Calculations on a Ge vacancy near the interface of pseudomorphic Si0.5Ge0.5 on Si(001) (7.8 Å into the Si0.5Ge0.5 from interface 1, at a site bonded to 2 Ge + 2 Si) with TASK (remark: one site in one model; a nearby site is lower; a lower state of another sort isn't counted; the same calculation in HSE06 missed its lab check) yield a defect effective U parameter centered on charge state -1 of 0.07 eV.
With TASK, we obtain for H_i point defect near the interface of a-Al₂O₃ on a-InGa₃Zn₂O₈ (1.4 Å from interface 2 in a-InGa₃Zn₂O₈, bonded to 1 O for q = +1 and to 2 Ga for q = -1) (remark: one site in one model; the same calculation in HSE06 missed its lab check) a defect effective U parameter centered on charge state 0 of -3.77 eV.
Calculations on a peroxide defect (q = +2) formed by hole self-trapping in amorphous In-Ga oxide with In:Ga = 1:2 (on atoms within a few Å of an O site at the VBM, initially bonded to Ga (1.87 Å), In (2.02 Å) and In (2.05 Å)) with HSE (remark: a learned potential made the glass; not checked against measurements, and a related check on crystals missed; a single hole may be bound too weakly; one site in one model) yield a correlation energy U of -1.15 eV.
With HISS, we obtain for an O dangling bond with a single Si back neighbor near the interface of an amorphous SiO₂ film on monolayer MoS₂ (0.5 Å into the a-SiO₂ from interface 1) (remark: one site in one model; includes a wider rearrangement of the stack; not converged with the cell's size; the same calculation in HSE06 missed its lab check) a defect effective U parameter centered on charge state 0 of -0.59 eV.
Calculations on a Ga vacancy near the interface of Al2O3 on GaN(0001) (3.4 Å into the GaN from interface 1, the Ga face, (0001), of GaN against Al2O3, at a site bonded to 4 N) with r²SCAN (remark: one site in one model; not converged with the cell's size; the same calculation in HSE06 missed its lab check) yield a defect effective U parameter centered on charge state -2 of -0.16 eV.
Calculations on nitrogen incorporated in place of oxygen in an amorphous oxide of In, Ga and Zn in the atomic ratio 2:1:2 (parent site O, CN = 4: Zn (1.96 Å), In (2.10, 2.18, 2.33 Å)) with HISS (remark: a learned potential made the glass; not checked against measurements, and a related check on crystals missed; a single hole may be bound too weakly; one site in one model; may include the glass's own relaxation; includes a lasting rearrangement of the glass) yield a correlation energy U of -0.06 eV.
With HISS, we obtain for an interstitially incorporated O₂ molecule in amorphous-phase InGaZnO₄ (next to a cavity, relaxed structure at charge 0: triplet O₂ bound to In through one O at 2.63 Å, second O not metal-bound) (remark: a learned potential made the glass; not checked against measurements, and a related check on crystals missed; one site in one model) a correlation energy U of -0.19 eV.
Calculations on H_i point defect near the interface of a-SiO₂ on a-InGaZnO₄ (1.9 Å from interface 2 in a-InGaZnO₄, bonded to 1 O for q = +1 and to 1 O for q = -1) with TASK (remark: one site in one model; the H stays a proton, with its electrons on the stack's own atoms; the same calculation in HSE06 missed its lab check) yield a defect effective U parameter centered on charge state 0 of -1.97 eV.